{"compound": "a-SiO₂ slab with 4.1 surface OH per nm²", "system": "(cyclopentadienyl)indium adsorbed on a full inhibitor layer of (dimethylamino)trimethylsilane (bound by SiMe3(NMe2) + H* → SiC3H9* + C2H7N; 2.8 per nm²), less one molecule per cell,, surface cell area 1.45 nm²", "method": "transition-state theory on r2SCAN+rVV10", "remark": "not checked against measurements; one patch of a glass that a learned potential made; the slab has a lower form; with estimated vibrations", "molecular desorption activation energy from the local Arrhenius slope at 250 °C [eV]": 0.47, "log10(A_des / s⁻¹) for molecular desorption at 250 °C": 16.1, "log10[k_des,mol (s⁻¹)] at 150 °C": 10.5, "log10[k_des,mol (s⁻¹)] at 250 °C": 11.6, "log10[k_des,mol (s⁻¹)] at 350 °C": 12.3}